DFT results

| crystal | space group | case | theory | remark | substitutional energy [eV] |
|---|---|---|---|---|---|
| ordered Zr0.5Ti0.5Si | Pmc2_1 | In_Si (next to 2 Si, 3 Ti and 4 Zr), site fraction 1/16 | MACE-MPA-0 (machine-learned potential) | - | 2.2 |
| ilmenite-type AsLiO3 | - | Sn_As, site fraction 1/8 | LDA | doubtful | 1.7 |
| In3Ga2AlN6 | Cm | Hg substituting for Ga (site 1 of 2), 1 in 6 | GGA-PBEsol | doubtful | 4.3 |
| HgMg4S4Se2Zn | Cm | N_S (site 1 of 4), site fraction 1/8 | LDA | doubtful: it includes the strain energy of another functional's geometry | 2.7 |
| NRuV | I-4m2 | Se_N (next to 2 Ru and 4 V), site fraction 1/10 | r²SCAN | - | 2.8 |
| ordered Mg0.5Zn0.5O | R-3m | N_O, site fraction 1/14 | GGA-PBE | - | 5.1 |
| SSeW | P3m1 | As_S (site 1 of 4), site fraction 1/16 | r2SCAN+D3(BJ)-ATM | - | 2.0 |
| zincblende AlP | - | As_P, site fraction 1/16 | r²SCAN | doubtful: it includes the strain energy of another functional's geometry | 0.3 |
| Al3As7Ga4 | P1 | Te_As (site 6 of 7), site fraction 1/14 | GGA-PBEsol | doubtful: it includes the strain energy of another functional's geometry | 1.0 |
| Ta2W2CN3 | Cmm2 | Hf substituting for W, 1 in 8 | PET-MAD-S 1.6 (machine-learned potential) | - | -3.1 |
| α-CTa2 | - | P_C, site fraction 1/9 | rSCAN | doubtful: it includes the strain energy of another functional's geometry | 2.0 |
| CsLiO4S | P6_3 | Rb_Cs, site fraction 1/4 | PBE+D3 | doubtful: it includes the strain energy of another functional's geometry | 0.1 |
| CoSi2TiZr | I-4m2 | Hf_Zr, site fraction 1/5 | MACE-MPA-0 (machine-learned potential) | - | 0.3 |
| zincblende HgTe | - | Al_Hg, site fraction 1/16 | r²SCAN | doubtful | -0.4 |
| Mo2SSe3 | P3m1 | Sb substituting for S (site 2 of 2), 1 in 6 | SevenNet-l3i5+D3(BJ) (machine-learned potential) | - | 1.7 |
| Ni4SnZr | F-43m | Sb_Sn, site fraction 1/4 | r²SCAN | - | 0.1 |